First-principles data

1. amorphous In-Ga-Zn oxide (In:Ga:Zn = 2:1:2), In atom (bonded to 5 O at 2.11 to 2.20 Å), defect-free, quenched sample 5: r²SCAN (remark: such values missed their lab check, which had only other elements; a learned potential made the glass; the sign means little, as η is near 1) C_Q(¹¹⁵In) 195 MHz, ηQ 0.96
2. amorphous indium-zinc oxide (5:1 In:Zn), In atom (bonded to 5 O; 3.91 Å from the defect) at an O vacancy with one H 2.8 Å away (charge -1; as H on metal; the missing O was bonded to 3 In; the metals nearest to the vacant site are In at 1.5 Å, In at 1.9 Å, In at 2.3 Å, In at 2.8 Å and In at 3.4 Å): LAK on r2SCAN geometries (remark: such values missed their lab check, which had only other elements; a learned potential made the glass; metals trap two of the electrons, and in HSE06 such forms are almost never as stable as charge +1) C_Q(¹¹⁵In) -143 MHz
3. amorphous InGaZnO4, In atom (bonded to 5 O; 2.74 Å from the defect) at an O vacancy holding one H (charge -1; as H on metal; the missing O was bonded to 1 Ga and 3 Zn; nearest metals Zn at 1.6 Å, Zn at 1.8 Å, Ga at 1.9 Å, Zn at 2.0 Å and In at 3.4 Å): r²SCAN (remark: such values missed their lab check, which had only other elements; a learned potential made the glass; metals trap two of the electrons, and in HSE06 such forms are almost never as stable as charge +1) C_Q(¹¹⁵In) 219 MHz, ηQ 0.46
4. non-crystalline In–Ga–Zn oxide with [In]:[Ga]:[Zn] = 4:2:3, In atom (bonded to 5 O and 1 H; to 5 O without the defect; 2.01 Å from the defect) at interstitial H (charge -1; as H on metal; nearest metals Zn at 1.6 Å, In at 2.0 Å, Zn at 2.7 Å, Zn at 2.8 Å and Zn at 3.1 Å): LAK on r2SCAN geometries (remark: such values missed their lab check, which had only other elements; a learned potential made the glass; usually not the lowest form at this charge; includes a lasting rearrangement of the glass) C_Q(¹¹⁵In) -123 MHz
5. non-crystalline In–Ga–Zn oxide with [In]:[Ga]:[Zn] = 3:2:1, In atom (bonded to 6 O at 2.09 to 2.36 Å), defect-free, quenched sample 4: HSE06 on r2SCAN geometries (remark: such values missed their lab check, which had only other elements; a learned potential made the glass) C_Q(¹¹⁵In) 333 MHz
6. non-crystalline In–Ga–Zn oxide with [In]:[Ga]:[Zn] = 10:1:1, In atom (bonded to 6 O; to 5 O without the defect; 2.99 Å from the defect) at interstitial H (charge +1; as a hydroxyl; nearest metals Zn at 2.5 Å, In at 2.8 Å, In at 2.9 Å, In at 3.0 Å and In at 3.0 Å): LAK on r2SCAN geometries (remark: such values missed their lab check, which had only other elements; a learned potential made the glass; the structure isn't a minimum in HSE06; includes a lasting rearrangement of the glass; the sign means little, as η is near 1) C_Q(¹¹⁵In) -201 MHz
7. amorphous In-Ga oxide (In:Ga = 2:1), In atom (bonded to 5 O at 2.03 to 2.31 Å), defect-free, quenched sample 6: r²SCAN (remark: such values missed their lab check, which had only other elements; a learned potential made the glass) C_Q(¹¹⁵In) -310 MHz, ηQ 0.63
8. non-crystalline In–Ga–Zn oxide with [In]:[Ga]:[Zn] = 3:1:1, In atom (bonded to 5 O; 3.88 Å from the defect) at interstitial H (charge -1; as a hydroxyl; nearest metals Ga at 2.4 Å, In at 2.5 Å, In at 2.6 Å, Ga at 2.9 Å and In at 3.1 Å): LAK on r2SCAN geometries (remark: such values missed their lab check, which had only other elements; a learned potential made the glass; it may ionize in a larger cell; metals trap two of the electrons, and in HSE06 such forms are almost never as stable as charge +1; includes a lasting rearrangement of the glass) C_Q(¹¹⁵In) 124 MHz
9. amorphous indium-gallium oxide (1:1 In:Ga), In atom (bonded to 6 O; 2.77 Å from the defect) at interstitial H (charge -1; as H on metal; nearest metals Ga at 1.5 Å, In at 2.0 Å, In at 2.8 Å, Ga at 3.1 Å and In at 3.5 Å): LAK on r2SCAN geometries (remark: such values missed their lab check, which had only other elements; a learned potential made the glass; usually not the lowest form at this charge) C_Q(¹¹⁵In) -97 MHz
10. amorphous indium-zinc oxide (2:1 In:Zn), In atom (bonded to 5 O; 3.98 Å from the defect) at interstitial H (charge +1; as a hydroxyl; nearest metals In at 2.6 Å, In at 2.6 Å, In at 2.7 Å, Zn at 2.8 Å and Zn at 2.9 Å): HSE06 on r2SCAN geometries (remark: such values missed their lab check, which had only other elements; a learned potential made the glass) C_Q(¹¹⁵In) 330 MHz
11. amorphous indium-gallium oxide (3:1 In:Ga), In atom (bonded to 6 O at 2.07 to 2.35 Å), defect-free, quenched sample 5: HSE06 on r2SCAN geometries (remark: such values missed their lab check, which had only other elements; a learned potential made the glass) C_Q(¹¹⁵In) -218 MHz
12. amorphous In-Ga-Zn oxide (In:Ga:Zn = 2:3:1), In atom (bonded to 6 O; 3.80 Å from the defect) at an O vacancy holding one H (charge +1; as H on metal; the missing O was bonded to 2 In and 2 Ga; nearest metals Ga at 1.9 Å, In at 2.3 Å, Ga at 2.5 Å, In at 2.8 Å and Ga at 3.6 Å): LAK on r2SCAN geometries (remark: such values missed their lab check, which had only other elements; a learned potential made the glass) C_Q(¹¹⁵In) 202 MHz
13. non-crystalline In–Ga–Zn oxide with [In]:[Ga]:[Zn] = 4:1:1, In atom (bonded to 5 O; 2.43 Å from the defect) at interstitial H (charge -1; as a hydroxyl; nearest metals In at 2.4 Å, Ga at 2.5 Å, In at 2.5 Å, In at 2.6 Å and Zn at 2.7 Å): r²SCAN (remark: such values missed their lab check, which had only other elements; a learned potential made the glass; it may ionize in a larger cell; metals trap two of the electrons, and in HSE06 such forms are almost never as stable as charge +1; includes a lasting rearrangement of the glass) C_Q(¹¹⁵In) -176 MHz, ηQ 0.28
14. In2O3 in the amorphous state, In atom (bonded to 4 O at 2.06 to 2.14 Å), defect-free, quenched sample 6: HSE06 on r2SCAN geometries (remark: such values missed their lab check, which had only other elements; a learned potential made the glass) C_Q(¹¹⁵In) 248 MHz
15. non-crystalline In–Ga–Zn oxide with [In]:[Ga]:[Zn] = 2:1:3, In atom (bonded to 6 O; 2.48 Å from the defect) at interstitial H (charge +1; as a hydroxyl; nearest metals In at 2.5 Å, Zn at 2.6 Å, In at 2.6 Å, Zn at 2.7 Å and Zn at 2.8 Å): HSE06 on r2SCAN geometries (remark: such values missed their lab check, which had only other elements; a learned potential made the glass) C_Q(¹¹⁵In) -169 MHz
16. amorphous indium-gallium oxide (1:2 In:Ga), In atom (bonded to 5 O; 2.63 Å from the defect) at interstitial H (charge -1; as a hydroxyl; nearest metals Ga at 2.4 Å, Ga at 2.4 Å, Ga at 2.5 Å, In at 2.6 Å and Ga at 3.1 Å): LAK on r2SCAN geometries (remark: such values missed their lab check, which had only other elements; a learned potential made the glass; metals trap two of the electrons, and in HSE06 such forms are almost never as stable as charge +1; includes a lasting rearrangement of the glass) C_Q(¹¹⁵In) 74 MHz